* InGaZnO4 (amorphous, low density, 5.24 g/cm³), O atom (bonded to 2 In and 1 Ga at 1.82 to 2.17 Å), defect-free quenched configuration #2: r2SCAN with semicore states (remark: such values missed their lab check; a learned potential made the glass) quadrupole coupling C_Q of ¹⁷O 5.33 MHz